{"formula": "RuAl", "sg": "Pm-3m", "case": "V migration by the vacancy mechanism, on Al's site, paired with a vacancy of Al", "xc": "PBEsol on r2SCAN geometries", "remark": "not checked against measurements; a lower, disordered structure isn't counted; a lower path may be missing; activation energies built on it missed their lab check", "migration energy for three-dimensional diffusion [eV]": 3.56, "E_saddle,max (solute hops) − E_min (solute–vacancy pair) [eV]": 3.56}
{"formula": "amorphous oxide with a metal composition of In:Ga:Zn = 2:3:1", "case": "Ga atom (bonded to 5 O; 3.98 Å from the defect) at an O vacancy holding one H (charge +1; as H on metal; the missing O was bonded to 1 In, 1 Ga and 1 Zn; nearest metals In at 1.7 Å, Zn at 2.1 Å, Ga at 2.4 Å, In at 3.2 Å and In at 3.4 Å)", "xc": "HSE06 on r2SCAN geometries", "remark": "such values missed their lab check; a learned potential made the glass; includes a lasting rearrangement of the glass; the sign means little, as η is near 1", "NQCC C_Q for Ga-71 [MHz]": -19.7}
{"formula": "antipolar orthorhombic (Pbca) Hf0.5Zr0.5O2 doped with 3.12 cat.% Ba, charge-compensated by oxygen vacancies on 1.56% of the O sites", "case": "-3% biaxial strain relative to the polar phase's (111) plane, lowest-energy orientation for this phase, one Zr16Hf15BaO63 SQS cell", "xc": "r2SCAN+rVV10", "effective coordination number of Ba": 7.2, "mean bond length at Ba sites [angstrom]": 2.612, "effective coordination number of Hf": 6.7, "mean bond length at Hf sites [angstrom]": 2.108, "effective coordination number of Zr": 6.7, "mean bond length at Zr sites [angstrom]": 2.128}
{"formula": "H occupying an interstitial site under the Ni-terminated (100) surface of delta-Ni2Si", "case": "b shortest, c longest (b < a < c), H layer of 9.6 nm⁻², 5 per cell, least tightly bound atom in the most stable site between 2.15 and 4.3 Å below the surface, with the others still on the surface", "xc": "rev-vdW-DF2", "lowest of three vibrational eigenfrequencies with only the H atom free to move [cm-1]": 382, "median of the three hydrogen vibration frequencies in the rigid-lattice approximation [cm-1]": 769, "frequency ν of the stiffest of the three localized H modes with the host held fixed [cm-1]": 1199}